Relaxed structures from a DFT study of S on P's site at the P core of the 30° Shockley partial in InP (F-43m)

They can include metastable forms and reference structures, such as a clean host or a free molecule. Learned potentials proposed many of the starting structures, and made any amorphous part.

The defect in the dipole's cell (In288P287S, charge +1), relaxed in r2SCAN:
576
Lattice="22.3452 -20.4671 0.9988 21.172 20.4671 -0.9253 0 0 16.707" pbc="T T T"
P 13.003 9.79 -0.405
In 27.548 7.214 -0.256
P 27.512 9.774 -0.257
In 15.433 10.631 -0.274
In 29.906 10.639 -0.34
P 17.893 6.387 -0.227
P 25.141 6.372 -0.196
In 20.313 7.225 -0.192
P 20.282 9.781 -0.207
In 22.696 10.623 -0.203
P 15.464 13.192 -0.248
P 22.693 13.184 -0.162
In 17.887 14.041 -0.171
In 25.098 14.021 -0.199
In 25.217 3.816 -0.136
P 17.963 16.599 -0.076
P 25.104 16.595 -0.113
In 20.382 17.467 -0.055
In 15.852 0.441 0.036
In 22.939 0.412 0.022
P 13.504 -0.482 0.144
In 27.997 -2.978 0.234
In 13.557 -3.04 0.295
P 30.529 -7.226 0.392
P 32.976 -3.739 0.368
In 11.18 -6.578 0.487
In 32.949 -6.317 0.484
P 11.231 -4.056 0.498
P 8.735 -7.28 0.621
In 6.335 -3.124 0.725
In 35.415 -2.925 0.85
S 6.414 -0.458 0.875
In 4.016 0.484 0.994
P 42.972 -0.443 1.102
In 40.571 0.425 1.169
P 4.423 2.993 1.244
P 35.623 -0.393 1.282
In 6.861 3.85 1.313
P 6.923 6.397 1.422
In 35.927 3.885 1.52
P 9.961 -0.649 1.635
P 35.969 6.437 1.559
In 9.364 7.214 1.619
P 11.891 2.926 1.722
P 33.522 3.128 1.69
In 31.145 7.285 1.703
P 31.129 9.834 1.731
In 11.796 10.678 1.665
In 14.31 3.83 1.846
P 14.243 6.385 1.765
P 28.761 6.386 1.827
P 16.652 9.786 1.824
In 26.31 10.621 1.838
In 28.826 3.824 1.888
P 21.523 6.375 1.903
In 16.671 7.229 1.852
In 23.935 7.219 1.893
P 23.902 9.778 1.883
In 19.072 10.63 1.881
P 19.088 13.189 1.921
P 26.302 13.184 1.876
In 21.501 14.038 1.938
P 31.264 -0.452 1.978
P 19.181 2.974 1.953
P 26.426 2.969 1.956
In 21.596 3.82 1.968
P 21.559 16.598 2.031
In 23.963 17.457 2.019
P 24.174 -0.442 2.108
In 19.344 0.425 2.132
In 26.575 0.414 2.07
P 16.94 -0.429 2.183
In 12.242 0.422 2.15
P 19.533 -17.483 2.3
In 21.936 -16.617 2.252
P 22.006 -14.062 2.337
In 24.418 -13.207 2.343
In 21.996 -6.393 2.339
P 21.928 -3.838 2.262
In 17.105 -2.982 2.299
In 24.342 -2.993 2.269
In 33.51 0.661 2.333
In 17.199 -13.194 2.399
P 24.445 -10.651 2.372
P 17.202 -10.639 2.428
In 19.61 -9.794 2.377
In 26.865 -9.803 2.417
P 19.584 -7.239 2.359
P 26.857 -7.246 2.385
In 14.755 -6.409 2.449
P 14.709 -3.85 2.41
P 29.233 -3.837 2.356
In 31.652 -2.948 2.393
In 29.278 -6.392 2.46
In 9.974 -3.121 2.485
P 31.727 -10.681 2.562
In 12.376 -9.825 2.568
P 12.358 -7.271 2.612
P 34.162 -7.216 2.6
In 7.529 -6.443 2.717
In 36.597 -6.397 2.828
P 7.56 -3.87 2.785
P 36.658 -3.838 2.92
In 7.908 0.447 2.873
In 39.103 -3.008 3.019
P 2.999 -0.45 3.107
P 39.376 -0.459 3.238
In 0.593 0.435 3.159
In 36.982 0.375 3.351
P 8.139 2.952 3.381
P 37.101 2.959 3.572
P 10.586 6.32 3.732
In 34.773 7.266 3.665
In 10.612 3.744 3.755
In 32.379 3.986 3.806
P 32.343 6.516 3.795
In 13.007 7.221 3.836
P 13.006 9.792 3.773
In 29.923 10.656 3.83
In 27.555 7.233 3.916
P 27.522 9.793 3.918
In 15.432 10.64 3.903
P 15.454 13.202 3.93
P 15.525 2.97 3.971
P 30.035 2.968 3.963
In 17.956 3.817 4.027
In 25.217 3.82 4.037
P 17.886 6.374 3.952
P 25.15 6.378 3.978
In 20.307 7.22 3.987
P 20.284 9.778 3.97
In 22.697 10.626 3.975
P 22.71 13.188 4.015
In 17.878 14.042 4.011
In 25.118 14.038 3.983
In 30.122 0.388 4.106
P 22.813 2.969 4.063
P 17.942 16.599 4.114
P 25.184 16.605 4.069
In 20.359 17.463 4.13
P 27.731 -0.451 4.196
P 20.578 -0.438 4.205
In 15.661 0.426 4.235
In 22.974 0.417 4.187
P 23.136 -17.477 4.336
In 25.551 -16.613 4.345
In 20.721 -2.99 4.346
In 18.318 -16.628 4.397
P 25.631 -14.059 4.431
In 20.794 -13.208 4.431
P 23.208 -7.243 4.436
In 18.379 -6.396 4.45
P 18.318 -3.841 4.38
P 25.564 -3.846 4.377
In 27.983 -2.993 4.419
P 13.216 -0.437 4.368
P 18.389 -14.066 4.474
In 28.051 -13.202 4.504
P 20.813 -10.649 4.463
P 28.092 -10.644 4.517
In 16.002 -9.802 4.527
In 23.226 -9.8 4.457
P 15.976 -7.249 4.52
In 25.627 -6.401 4.462
P 32.99 -3.727 4.542
In 13.48 -2.988 4.476
P 13.602 -10.656 4.624
In 30.519 -9.79 4.63
P 30.533 -7.22 4.568
In 11.117 -6.367 4.674
In 32.953 -6.309 4.659
P 11.06 -3.771 4.695
P 8.73 -7.251 4.796
In 6.419 -3.007 4.918
In 35.456 -2.967 5.021
P 6.732 -0.444 4.989
In 4.289 0.446 5.149
In 33.596 0.654 5.132
P 42.895 -0.444 5.288
In 40.499 0.428 5.37
P 4.448 2.991 5.417
P 35.844 -0.47 5.484
In 6.881 3.832 5.478
P 6.936 6.388 5.586
In 35.953 3.894 5.678
P 35.978 6.444 5.742
In 9.367 7.217 5.791
In 11.796 10.681 5.84
P 11.845 2.89 5.93
P 33.565 3.106 5.863
P 14.231 6.364 5.947
In 31.137 7.297 5.901
P 31.125 9.843 5.911
In 14.28 3.801 6.035
In 28.814 3.829 6.029
P 28.755 6.391 5.999
In 16.66 7.219 6.027
P 16.648 9.779 5.998
In 26.308 10.613 6.016
P 19.189 2.974 6.127
P 26.417 2.969 6.13
In 21.603 3.819 6.143
P 21.525 6.374 6.078
In 23.937 7.216 6.066
P 23.9 9.773 6.059
In 19.07 10.625 6.056
P 19.092 13.184 6.092
P 26.297 13.171 6.06
In 21.504 14.04 6.108
P 31.471 -0.379 6.181
P 21.57 16.6 6.195
In 23.975 17.474 6.165
P 16.965 -0.438 6.28
P 24.146 -0.446 6.3
In 19.363 0.424 6.267
In 26.538 0.415 6.271
In 21.922 -16.615 6.431
P 21.925 -3.84 6.449
P 19.517 -17.481 6.475
P 22.002 -14.059 6.512
In 24.413 -13.199 6.518
P 24.447 -10.643 6.547
P 19.582 -7.237 6.543
In 21.994 -6.394 6.521
P 14.709 -3.858 6.536
P 29.26 -3.813 6.529
In 17.103 -2.99 6.455
In 24.338 -2.995 6.451
In 17.206 -13.19 6.576
P 17.203 -10.636 6.613
In 19.611 -9.793 6.558
In 26.868 -9.794 6.597
P 26.867 -7.235 6.561
In 14.759 -6.414 6.606
In 29.291 -6.374 6.636
In 31.682 -2.903 6.569
In 12.108 0.406 6.565
P 31.73 -10.679 6.737
In 12.375 -9.829 6.704
P 12.36 -7.278 6.701
P 34.16 -7.214 6.777
In 7.523 -6.456 6.908
In 9.927 -3.103 6.922
In 36.594 -6.399 7.018
P 7.528 -3.904 6.999
P 36.646 -3.842 7.128
In 39.083 -2.992 7.208
P 3.009 -0.43 7.191
In 7.69 0.455 7.234
In 0.609 0.439 7.28
P 39.318 -0.441 7.46
In 36.923 0.454 7.605
P 8.095 2.97 7.582
P 9.934 -0.628 7.742
P 37.102 3.009 7.762
In 34.761 7.279 7.842
In 10.567 3.755 7.944
P 10.577 6.33 7.909
P 13.006 9.794 7.948
In 32.365 3.903 7.954
P 32.351 6.459 7.961
In 13 7.224 8.012
In 29.906 10.639 8.013
P 15.556 2.977 8.144
P 29.998 3.002 8.128
P 17.894 6.388 8.127
In 27.548 7.213 8.097
P 20.283 9.781 8.147
P 27.512 9.772 8.097
In 15.435 10.634 8.079
P 15.465 13.194 8.106
In 30.178 0.454 8.21
P 22.81 2.965 8.244
In 17.971 3.837 8.198
In 25.218 3.815 8.218
P 25.141 6.371 8.157
In 20.314 7.225 8.162
In 22.696 10.624 8.151
P 22.696 13.182 8.191
In 17.887 14.043 8.183
In 25.1 14.029 8.156
P 25.129 16.588 8.241
P 27.784 -0.434 8.343
P 17.962 16.6 8.277
In 20.382 17.468 8.299
P 20.533 -0.434 8.392
In 15.862 0.444 8.387
In 22.939 0.412 8.376
P 23.14 -17.474 8.503
In 25.555 -16.605 8.505
In 20.703 -2.986 8.523
P 13.523 -0.48 8.493
In 18.33 -16.618 8.582
P 25.633 -14.052 8.6
In 20.799 -13.205 8.61
P 20.82 -10.647 8.64
In 23.232 -9.797 8.635
P 23.216 -7.241 8.612
In 18.364 -6.391 8.629
In 25.634 -6.393 8.638
P 18.294 -3.834 8.559
P 25.577 -3.837 8.552
In 13.55 -3.036 8.648
In 27.997 -2.978 8.588
P 18.394 -14.059 8.654
In 28.06 -13.214 8.671
P 28.093 -10.652 8.692
In 15.985 -9.797 8.706
P 15.955 -7.239 8.701
P 30.53 -7.223 8.745
P 32.976 -3.737 8.722
P 13.574 -10.63 8.801
In 30.518 -9.794 8.806
In 11.177 -6.572 8.84
In 32.949 -6.316 8.837
P 11.227 -4.053 8.85
P 8.736 -7.284 8.974
In 6.342 -3.007 9.091
In 35.416 -2.924 9.204
P 6.393 -0.441 9.225
In 4.06 0.476 9.348
P 42.966 -0.441 9.454
In 40.569 0.426 9.522
P 35.626 -0.393 9.636
P 4.408 3.007 9.6
In 6.857 3.841 9.66
P 6.924 6.393 9.775
In 35.928 3.885 9.873
P 35.97 6.437 9.913
P 9.979 -0.637 9.985
P 33.523 3.128 10.043
In 9.361 7.215 9.971
In 11.796 10.679 10.018
P 11.894 2.925 10.072
P 14.245 6.386 10.117
In 31.145 7.284 10.057
P 31.129 9.833 10.085
In 14.307 3.832 10.198
In 28.826 3.823 10.241
P 28.761 6.385 10.181
In 16.671 7.231 10.205
In 23.935 7.218 10.246
P 16.652 9.787 10.178
P 23.901 9.776 10.236
In 19.073 10.631 10.234
In 26.309 10.619 10.191
P 26.303 13.178 10.227
P 31.266 -0.451 10.331
P 19.182 2.975 10.307
P 26.426 2.969 10.31
In 21.597 3.82 10.322
P 21.523 6.375 10.257
P 19.089 13.19 10.274
In 21.501 14.041 10.288
In 23.968 17.465 10.349
In 26.575 0.414 10.424
P 21.562 16.6 10.383
P 16.945 -0.428 10.537
P 24.173 -0.442 10.462
In 12.249 0.416 10.494
In 19.348 0.426 10.486
In 21.933 -16.616 10.604
P 21.928 -3.838 10.616
In 24.342 -2.993 10.623
P 19.531 -17.483 10.653
P 22.007 -14.06 10.69
In 24.419 -13.204 10.695
P 24.446 -10.648 10.726
In 19.611 -9.795 10.73
P 19.584 -7.239 10.712
P 26.857 -7.246 10.739
In 21.996 -6.393 10.693
P 29.233 -3.836 10.71
In 17.104 -2.982 10.652
In 31.653 -2.948 10.747
In 33.512 0.661 10.686
In 17.2 -13.194 10.752
P 17.203 -10.639 10.781
In 26.866 -9.803 10.771
In 14.754 -6.407 10.802
In 29.279 -6.391 10.814
P 14.709 -3.849 10.762
In 9.964 -3.102 10.83
P 31.728 -10.68 10.915
In 12.375 -9.823 10.922
P 12.357 -7.27 10.964
P 34.163 -7.215 10.954
In 7.529 -6.441 11.068
P 7.56 -3.885 11.126
In 7.833 0.439 11.148
In 36.597 -6.395 11.182
P 36.658 -3.837 11.274
In 39.103 -3.007 11.372
P 2.974 -0.441 11.452
In 0.584 0.439 11.513
P 39.379 -0.459 11.595
In 36.985 0.375 11.706
P 8.137 2.933 11.732
P 37.101 2.959 11.926
In 34.774 7.266 12.019
In 10.596 3.735 12.095
P 10.585 6.315 12.081
P 32.344 6.516 12.149
P 13.005 9.791 12.126
In 32.38 3.986 12.159
In 13.004 7.22 12.187
In 29.923 10.653 12.185
P 15.524 2.971 12.324
P 30.035 2.968 12.317
P 17.886 6.374 12.305
P 25.15 6.378 12.332
In 20.307 7.22 12.34
In 27.555 7.233 12.27
P 20.283 9.778 12.323
P 27.522 9.792 12.272
In 15.431 10.64 12.256
In 22.697 10.626 12.327
P 15.454 13.202 12.283
In 25.117 14.038 12.327
P 22.813 2.969 12.417
In 17.955 3.818 12.38
In 25.217 3.82 12.391
P 22.71 13.188 12.365
In 17.878 14.042 12.364
P 25.184 16.605 12.408
In 22.974 0.417 12.542
In 30.123 0.388 12.459
P 17.942 16.6 12.468
In 20.359 17.463 12.478
P 27.732 -0.451 12.55
P 20.578 -0.439 12.562
In 15.665 0.427 12.588
P 23.131 -17.473 12.69
In 25.544 -16.602 12.689
P 18.318 -3.841 12.734
P 25.564 -3.846 12.731
In 20.721 -2.99 12.699
P 13.221 -0.437 12.718
In 18.318 -16.628 12.751
P 18.39 -14.066 12.828
P 25.629 -14.05 12.788
In 20.796 -13.209 12.785
P 20.813 -10.65 12.817
In 23.227 -9.8 12.811
P 23.208 -7.243 12.79
In 18.379 -6.396 12.803
In 25.628 -6.4 12.816
In 13.481 -2.988 12.829
In 27.984 -2.992 12.772
In 28.053 -13.204 12.854
P 28.092 -10.644 12.871
In 16.002 -9.802 12.881
P 15.976 -7.249 12.873
P 30.534 -7.22 12.922
P 32.991 -3.727 12.896
P 13.602 -10.656 12.977
In 30.519 -9.79 12.983
In 11.117 -6.366 13.025
In 32.953 -6.309 13.013
P 11.06 -3.769 13.04
P 8.732 -7.255 13.148
In 6.419 -3.008 13.243
P 6.721 -0.444 13.349
In 35.456 -2.967 13.375
In 4.283 0.445 13.475
In 33.597 0.654 13.485
P 42.897 -0.444 13.65
In 40.5 0.428 13.73
P 35.845 -0.47 13.838
P 4.442 2.99 13.761
In 6.875 3.826 13.808
P 6.935 6.381 13.938
In 35.953 3.894 14.032
P 35.978 6.444 14.095
In 9.367 7.213 14.138
P 33.566 3.105 14.216
In 11.795 10.679 14.193
P 11.837 2.892 14.279
P 14.228 6.362 14.299
In 31.138 7.296 14.255
P 31.126 9.842 14.267
In 14.277 3.8 14.386
In 28.814 3.829 14.383
P 21.525 6.374 14.432
P 28.756 6.391 14.353
In 16.658 7.218 14.38
In 23.937 7.217 14.42
P 16.647 9.778 14.351
P 23.9 9.775 14.412
In 19.069 10.624 14.409
In 26.308 10.614 14.369
P 19.091 13.184 14.445
P 26.295 13.174 14.41
P 31.471 -0.38 14.534
P 19.188 2.974 14.481
P 26.417 2.97 14.484
In 21.602 3.819 14.497
In 21.504 14.038 14.457
P 21.568 16.6 14.546
In 23.971 17.466 14.495
P 16.961 -0.438 14.637
In 19.36 0.424 14.623
In 26.538 0.415 14.625
P 24.147 -0.446 14.655
P 19.516 -17.481 14.831
In 21.922 -16.615 14.784
P 21.925 -3.84 14.802
In 17.105 -2.99 14.809
In 24.338 -2.995 14.805
P 22.001 -14.059 14.869
In 17.207 -13.19 14.929
In 24.412 -13.198 14.874
P 24.447 -10.643 14.903
In 19.611 -9.793 14.911
In 26.868 -9.794 14.95
P 19.582 -7.238 14.897
P 26.867 -7.235 14.915
In 21.994 -6.394 14.875
P 14.71 -3.859 14.888
P 29.26 -3.813 14.883
In 31.682 -2.904 14.923
In 12.118 0.414 14.908
P 17.204 -10.636 14.966
In 14.761 -6.416 14.96
In 29.291 -6.375 14.99
P 31.729 -10.683 15.089
In 12.375 -9.829 15.057
P 12.36 -7.277 15.053
P 34.16 -7.216 15.13
In 7.524 -6.466 15.257
P 7.534 -3.899 15.331
In 9.941 -3.116 15.269
In 36.594 -6.4 15.372
P 36.646 -3.843 15.482
P 3.033 -0.437 15.541
In 7.732 0.468 15.524
In 39.083 -2.993 15.562
In 0.618 0.435 15.638
P 39.317 -0.442 15.817
P 8.079 2.965 15.94
In 36.922 0.454 15.96
P 9.928 -0.641 16.104
P 37.102 3.008 16.116
In 34.761 7.279 16.195
In 10.568 3.748 16.3
In 32.365 3.902 16.307
P 10.571 6.323 16.261
P 32.352 6.458 16.315
In 12.998 7.22 16.365
P 15.552 2.974 16.496
P 29.998 3.002 16.482
In 30.178 0.454 16.563
P 22.81 2.966 16.597
In 17.969 3.835 16.551
P 20.532 -0.434 16.746
P 27.784 -0.434 16.696
In 25.559 -16.61 16.849
P 23.144 -17.477 16.858
In 18.33 -16.618 16.937
P 18.295 -3.834 16.913
P 25.577 -3.838 16.906
In 20.703 -2.986 16.877
P 18.393 -14.059 17.008
P 25.634 -14.059 16.957
In 20.798 -13.205 16.965
In 28.059 -13.215 17.019
P 28.092 -10.654 17.045
P 20.819 -10.647 16.995
In 23.231 -9.797 16.99
P 23.216 -7.241 16.966
In 18.365 -6.392 16.982
In 25.634 -6.393 16.991
In 15.986 -9.797 17.059
P 15.956 -7.239 17.055
P 13.575 -10.63 17.154
In 30.518 -9.797 17.158
